Computed values

WMoIrAg in Pmma, (001) surface, 9.8 Å film by DFT-PBEsol -> surface energy 3.03 J/m²
CaCu$_4$Zn$_2$, (101) slab, slab thickness of about 8 Å, surface indexed in the ordered cell by hybrid DFT (HSE06) -> computed band gap 0.00 eV
TiO in P-62m by DFT (r2SCAN) (remark: doubtful: the average over energy may be far from the value at the Fermi level itself, and can even change the other way) -> density of states within about 0.4 eV of the Fermi level 0.178 states/eV per atom
CuAl7 in P4/mmm, neutral Cu-on-Al antisite (site 3 of 4), 32-atom cell, Al-rich by SG4 (remark: doubtful: it includes the strain energy of another functional's geometry) -> formation energy 0.23 eV
Cd$_3$Zn$_4$Te$_7$ in P1, Bi at the Te position (Bi$_{\mathrm{Te}}$) (site 3 of 7), 1 in every 14 substituted by hybrid DFT (HSE06) -> computed widest gap near the Fermi level 1.114 eV, computed gap between filled and empty levels 0.000 eV
YScAgCu in F$\bar{4}$3m by SevenNet-l3i5 (machine-learned potential) -> lowest optical phonon at the zone centre (negative if imaginary) 59.42 cm⁻¹
γ-tellurium dioxide in P2$_1$2$_1$2$_1$, Br at the O position (Br$_{\mathrm{O}}$) (next to 1 Te), 1 in every 16 substituted by DFT (LDA) -> net spin moment of the cell 1 μB, largest spin moment on one atom 0.295 μB
TiCoNiZn in I$\bar{4}$m2 by BEEF-vdW -> density of states within about 0.4 eV of the Fermi level 0.652 states/eV per atom